Computed values

Compound & Symmetry & System & Method & Remark & Result \\
\hline
hydroxylated (0001) surface of α-Al$_2$O$_3$ at a bridging OH coverage of 15.3 nm⁻² & - & band of the antisymmetric C-H stretch of CH3 bonded to Si (6 modes per cell) at the reacting site before the step O-SiMe3* + ZnEt2 → O-ZnEt* + SiMe3Et (earlier: SiMe3(NMe2) binds at O-H and loses NMe2 as HNMe2), slab model with a cell area of 1.4 nm² & rev-vdW-DF2 & - & average length of the bonds undergoing the stretching vibration 1.104 angstrom \\
near-interface V_Si in a SiO$_2$/Si$_{0.75}$Ge$_{0.25}$(110) stack (Si$_{0.75}$Ge$_{0.25}$ strained to Si) & - & z = 2.6 Å into Si$_{0.75}$Ge$_{0.25}$, with z = 0 at interface 2, site surrounded by 2 Ge and 2 Si nearest neighbours & HISS & one site in one model; the same calculation in HSE06 missed its lab check & trap energy E$_T$ − E$_V$ for the -1/-2 transition, with respect to the Si$_{0.75}$Ge$_{0.25}$ valence band 1.16 eV \\
non-crystalline In–Ga–Zn oxide with [In]:[Ga]:[Zn] = 3:2:1 & - & Zn atom (bonded to 4 O; 3.11 Å from the defect) at interstitial H (charge +1; as a hydroxyl; nearest metals In at 2.6 Å, In at 2.7 Å, In at 2.7 Å, Ga at 2.8 Å and In at 3.0 Å) & r2SCAN & such values missed their lab check; a learned potential made the glass & C_Q (e²qQ/h) of ⁶⁷Zn 17.7 MHz; electric-field-gradient (EFG) asymmetry η 0.47 \\
diffusion of the pair of substitutional Al and a vacancy on Ta sites along the (11-21) twin boundary in WC-type TaN & - & - & RPBE & not checked against measurements; not relaxed in its magnetic state & lowest activation energy for migration along the boundary minus that in the bulk -0.32 eV; migration barrier in the easiest direction minus the bulk's, plus the segregation energy -2.28 eV \\
zirconium incorporated at one lattice site of the silicon plane that terminates the (112) surface of tetragonal WSi$_2$ & - & - & BEEF-vdW on rescaled rev-vdW-DF2 geometries & the same calculation in rev-vdW-DF2 missed its lab check on pure metals & substitutional formation energy E$_{form}$ (Zr supplied by solid zirconium, Si removed to solid silicon) -0.37 eV; segregation energy E$_{seg}$ with respect to the same type of site at a depth of 4.4 Å (negative if this site is favoured) -1.83 eV \\
amorphous In-Ga-O with In:Ga = 1:1 & - & O atom (bonded to 1 In and 2 Ga; 3.49 Å from the defect) at an O vacancy (charge +2; the missing O was bonded to 1 In and 2 Ga; nearest metals In at 2.2 Å, Ga at 2.4 Å, Ga at 2.8 Å, In at 2.9 Å and In at 3.4 Å) & HSE06 on r²SCAN geometries & such values missed their lab check; a learned potential made the glass; includes a lasting rearrangement of the glass & C_Q(¹⁷O) 5.17 MHz \\
non-crystalline CaMgSi$_2$O$_6$ & - & one triplet O2 molecule, at the minimum-energy site of one simulation cell, centre 2.03 Å from the closest atom of the guest-free glass, closest contact O···O = 2.62 Å & r²SCAN on r²SCAN+rVV10 geometries & not checked against measurements; a learned potential made the glass; bonds of the glass change; the search can miss sites where the gas takes an electron or reacts & ΔE$_{sol}$ (free gas → dissolved state, negative if exothermic) 0.56 eV \\
rutile tin(IV) oxide & P4$_2$/mnm, No. 136 & N$_\text{O}$–Zn$_\text{Sn}$ pair, charge +2, spin 1/2, about C1 symmetry, nucleus: Sn with 6 O at 2.03 to 2.30 Å, 3.34 Å from the atom with the most spin & HSE06 & the isotropic part lacks core polarization & isotropic component of the tin-119 hyperfine tensor -44.9 MHz; ¹¹⁹Sn dipolar hyperfine coupling T (A∥ = a$_{iso}$ + 2T) -2.71 MHz \\
solid Pd(C8H11O2)2 (C8H11O2 has SMILES CC(=O)C1=C([O-])CCCC1) & - & crystalline molecular solid, Pbca phase, Z = 4 per primitive cell & rev-vdW-DF2 & this method missed its lab check on differences between like compounds; this functional's sublimation energies depend on the pseudopotentials & latent heat of sublimation at 298 K 163.2 kJ mol⁻¹ \\
reaction Ru(cymene)(tmm)* → Ru(cyclo[C(CH(CH3)2)CHCHC(CH2)CHCH])(tmm)* + H* on Ru(0001) precovered with 1.9 tmm per nm² & - & 1.59 nm² cell, cymene: p-cymene, tmm: trimethylenemethane & harmonic transition-state theory on r²SCAN+rVV10//rev-vdW-DF2 & the same calculation in rev-vdW-DF2 missed its lab check on clean surfaces' barriers; the barrier may be too high, as the path starts above the reactants' lowest state; may be too fast, as any rise to the separated fragments isn't counted & log10 of the forward rate coefficient in s⁻¹ at 200 °C 9.1; log10 of the forward rate coefficient in s⁻¹ at 300 °C 9.6; log10 of the forward rate coefficient in s⁻¹ at 400 °C 9.9 \\
magnesium monoxide & Fm-3m, No. 225 & Hg$_\text{Mg}$ defect, spin-polarized, total moment 2 μB at charge state +2 and 1 μB at charge state +1 & HSE06 & - & configuration coordinate displacement ΔQ for the +2/+1 transition 1.20 amu^½ Å; max. atomic displacement, +2/+1 0.14 angstrom \\
gaseous Nb(CH3CH2O)F4 & - & - & ωB97X-D3(BJ) & - & permanent electric dipole moment (μ) 3.99 D \\
aqueous conversion of [Ce(C2H6O7P2)(H2O)6]⁺ (capped square antiprismatic, doublet, ligand bound by 1 alcohol OH and 2 phosphoryl O, protonated at coordinated alcohol O and phosphoryl O ×2) to [Ce(C2H6O7P2)(H2O)5]⁺ (capped trigonal prismatic, doublet, ligand bound by 2 phosphoryl O, protonated at alcohol O and phosphoryl O ×2) & - & balanced by liquid water; ligand, in any protonation state: 1-hydroxyethane-1,1-diphosphonate & LC-ωPBE-D3(BJ)/SMD//B3LYP-D4 with no outer waters & not checked against measurements & standard Gibbs free energy change at 25 °C -5.7 kJ mol⁻¹ \\
α-diarsenic triselenide & - & Bi$_\text{As}$ defect, 4e site, 3 × Se at avg. 2.43 Å, most favorable growth limit for this defect, Δμ(Bi) = -0.75 eV, Δμ(As) = 0 eV vs. the elements & r²SCAN+rVV10 with HSE06 band edges & not converged with the cell's size; the defect may not keep this charge in a larger cell; not checked against measurements & formation energy E$_f$ of the defect with charge -2 for a Fermi level at the top of the valence band 4.64 eV \\
non-crystalline In–Ga–Zn oxide with [In]:[Ga]:[Zn] = 2:3:1 & - & O atom (bonded to 1 In, 1 Ga and 1 Zn; 3.17 Å from the defect) at an O vacancy (charge 0; the missing O was bonded to 2 In and 2 Ga; nearest metals Ga at 1.7 Å, In at 1.9 Å, Ga at 2.6 Å, In at 2.7 Å and Ga at 3.6 Å) & r2SCAN & such values missed their lab check; a learned potential made the glass & C_Q(¹⁷O) 5.64 MHz; electric-field-gradient (EFG) asymmetry η 0.23 \\
decomposition of HfNI$_3$* into HfI$_3$* and N* over Hf/N-terminated HfN(100) & - & - & optB88-vdW//rev-vdW-DF2 & this method puts whole depositions too far uphill & energy change of the surface reaction, each species adsorbed on its own 2.80 eV \\
rhombohedral LaAlO$_3$ & #167 & Bi-for-Al substitution, net spin 1 μB at charge +1 and 0 μB at charge 0 & HSE06 + one-dimensional multiphonon theory & one charge is never the lowest (negative U); other routes probably dominate; such values missed their lab check badly, and real capture can be far faster & direct non-radiative multiphonon capture cross-section for electrons at 300 K, defect initially in charge state +1 8.9e-24 cm²; direct non-radiative multiphonon capture cross-section for electrons at 150 K, defect initially in charge state +1 3.2e-24 cm²; direct non-radiative multiphonon capture cross-section for electrons at 450 K, defect initially in charge state +1 3.7e-23 cm²; direct multiphonon electron capture coefficient at 300 K for the defect in charge state +1 1.4e-16 cm³/s; activation energy of the electron capture cross-section near 300 K, charge state +1 0.07 eV \\
strontium and niobium co-doped tetragonal-phase HfO$_2$ (P42/nmc), at 6.25% and 12.5% of cation sites, respectively & - & cell and ions relaxed to zero stress, single Hf$_{26}$Nb$_4$Sr$_2$O$_{64}$ SQS cell & r2SCAN & the same calculation in r2SCAN+rVV10 missed its lab check; the tetragonal cell is distorted, and is tetragonal only on average & ΔE vs. Pca2_1 18.0 meV per formula unit \\
ordered Hf$_{0.5}$Zr$_{0.5}$O$_2$ & Pc, No. 7 & C$_\text{O}$–Mg$_\text{Hf}$ pair, ordered alloy, lowest-energy configuration for each charge state & HSE06 & the supercell may bias an open shell's anisotropy; not checked against measurements & defect level E(-1/-2) − E$_v$, hydrostatic strain with ΔV/V₀ = -1.5% 3.713 eV; defect level E(-1/-2) − E$_v$, hydrostatic strain with ΔV/V₀ = +1.5% 3.670 eV; ε(-1/-2) − E$_{VBM}$ at -2% biaxial (001) strain 3.752 eV; (-1/-2) charge transition level above the VBM at -1% strain under uniaxial stress along [100] 3.639 eV; (-1/-2) charge transition level above the VBM at +1% strain under uniaxial stress along [100] 3.741 eV \\
N on C's site near the interface of SiO2 on the polar faces of 4H-SiC & - & 3.9 Å into the 4H-SiC from interface 1, the Si face, (0001), of 4H-SiC against SiO2, at a site bonded to 4 Si & HSE06 & one site in one model; one charge is only metastable; this method missed its lab check; includes rebonding & configuration coordinate displacement ΔQ for the +1/-1 transition 3.9 amu^½ Å \\
amorphous In-Zn-O with In:Zn = 1:5 & - & O atom (neighbours Zn at 2.07 Å (which has 4 O), In at 2.11 Å (4 O), In at 2.12 Å (4 O), Zn at 2.23 Å (4 O); 2.32 Å from the defect) at an O vacancy (charge +2; the missing O was bonded to 3 In and 1 Zn; nearest metals In at 2.3 Å, In at 2.4 Å, In at 2.7 Å, Zn at 2.8 Å and Zn at 3.2 Å), broadened by 1 eV, energy scale aligned to the experimental peak of ZnO & r²SCAN with a full core hole & not checked against measurements; a learned potential made the glass & maximum cross-section σ$_{max}$ of the 1st of 4 O K-edge absorption peaks 0.89 Mb; absolute height of the 2nd of 4 peaks in the oxygen K-edge absorption spectrum 0.97 Mb; O K-edge absorption cross section at the 3rd of 4 peaks 0.43 Mb; oxygen K-edge X-ray absorption cross section at peak 4 of 4 0.40 Mb \\
initially bare Ir(111), after adsorbing 23.6 O per nm² & - & 0.76 nm² cell & r²SCAN+rVV10 & a rebuilt layer, which a real surface needn't reach; from a provisional projection; r2SCAN+rVV10's magnetism here may be an artefact & initial (pre-modification) average ICOHP of the surviving Ir–Ir back bonds of a lifted surface Ir that gains 4 O from the added atoms -1.57 eV; average ICOHP of the intact back bonds to Ir after modification, for a lifted surface Ir atom bonded to 4 added O -1.43 eV \\
amorphous In-Ga-Zn oxide (In:Ga:Zn = 1:3:6) & - & Ga atom (bonded to 4 O; 3.28 Å from the defect) at an O vacancy holding one H (charge -1; as H on metal; the missing O was bonded to 1 Ga and 3 Zn; nearest metals Zn at 1.5 Å, Ga at 1.7 Å, Zn at 2.0 Å, Zn at 2.3 Å and Ga at 3.5 Å) & HSE06 on r²SCAN geometries & such values missed their lab check; a learned potential made the glass; metals trap two of the electrons, and in HSE06 such forms are almost never as stable as charge +1 & ⁷¹Ga NMR quadrupolar coupling parameter C_Q -13.2 MHz \\
wurtzite aluminium nitride & - & V$_\text{Al}$–V$_\text{N}$ pair, spin-polarized, total moment 0 μB at charge state 0 and 1 μB at charge state -1 & HISS & - & configuration coordinate displacement ΔQ for the 0/-1 transition 3.14 amu^½ Å; max. atomic displacement, 0/-1 0.42 angstrom \\